First-principles data

According to GGA-PBEsol, a (100)-oriented SrCuIn₃ surface in I4mm (film thickness 9.0 Å) (remark: doubtful) has an average DOS within approximately ±0.2 eV of the Fermi level of 0.527 states/eV per atom. At the BEEF-vdW level, a (100) film of TiMo2Al2 (about 10 Å thick (on the ordered crystal's own axes)) shows an average DOS within approximately ±0.2 eV of the Fermi level of 0.732 states/eV per atom. At the r2SCAN+SOC level, Ta₅W₄Cu in P4/mmm shows an average DOS within approximately ±0.2 eV of the Fermi level of 0.797 states/eV per atom. According to HSE, a (111)-cut slab of YbIn₃ (with a thickness of about 8 Å) (remark: doubtful) has an average DOS within approximately ±0.2 eV of the Fermi level of 0.476 states/eV per atom. At the PBEsol+SOC level, the (110) surface of TiCo2Al3 in P4/mmm (4.0 Å film) shows an average DOS within approximately ±0.2 eV of the Fermi level of 0.762 states/eV per atom, a max. atomic spin moment ms of 0.647 Bohr magnetons and a maximum absolute m_orb over all atomic sites of 0.062 Bohr magnetons. According to N12, a (100)-oriented ScZr₇ surface in Immm (film thickness 7.8 Å) has an average DOS within approximately ±0.2 eV of the Fermi level of 1.414 states/eV per atom. At the HSE level, a (112̄0)-cut slab of BaPdAs (t ≈ 9 Å, outermost Pd atoms replaced with Pt) shows an average DOS within approximately ±0.2 eV of the Fermi level of 0.624 states/eV per atom. According to HISS, PtNi₂Cu₃ in P3m1 has an average DOS within approximately ±0.2 eV of the Fermi level of 0.269 states/eV per atom, a spin polarisation in the vicinity of the Fermi level of -14.41 % and a max. atomic spin moment ms of 1.229 Bohr magnetons. According to r²SCAN, NdCoGe2 in Cmcm has an average DOS within approximately ±0.2 eV of the Fermi level of 0.786 states/eV per atom, a spin polarisation in the vicinity of the Fermi level of 29.05 % and a max. atomic spin moment ms of 2.824 Bohr magnetons. At the HSE level, a (112̄0)-oriented Rh₃Cu surface in P6̄m2 (film thickness 5.3 Å) shows an average DOS within approximately ±0.2 eV of the Fermi level of 0.748 states/eV per atom. At the optB88-vdW level, Y₄Ge₂N in I4/mmm shows an average DOS within approximately ±0.2 eV of the Fermi level of 0.743 states/eV per atom. According to optB88-vdW, a (010)-cut slab of HfAuN (film thickness ~10 Å, plane indexed on the ordered lattice, Cu replacing the outermost Au atoms) (remark: doubtful) has an average DOS within approximately ±0.2 eV of the Fermi level of 0.338 states/eV per atom. According to DFT-LDA, a (110)-oriented Sc₂NiAl surface in P4/mmm (film thickness 11.3 Å) has an average DOS within approximately ±0.2 eV of the Fermi level of 0.858 states/eV per atom. At the r²SCAN level, a (100)-oriented SrPd₂InSi surface in P4/nmm (film thickness 4.3 Å) (remark: doubtful) shows an average DOS within approximately ±0.2 eV of the Fermi level of 0.362 states/eV per atom. At the MS-PBEl level, a (110)-oriented HfTaAg surface in P4/nmm (film thickness 14.4 Å) shows an average DOS within approximately ±0.2 eV of the Fermi level of 0.867 states/eV per atom. At the DFT-LDA level, the (010) surface of Nb5Mo in Cmmm (13.7 Å film) shows an average DOS within approximately ±0.2 eV of the Fermi level of 1.139 states/eV per atom.